First-principles data

## hexagonal Ga2S3, carbon substituting for sulfur (C_S) (site 3 of 3), 1/18 substitution
LDA results
total spin magnetic moment of the cell: 2 μ_B
largest on-site spin moment: 1.637 μ_B

## IrBa (Pnma, #62)
PBEsol results
atomic volume: 29.4 Å^3/atom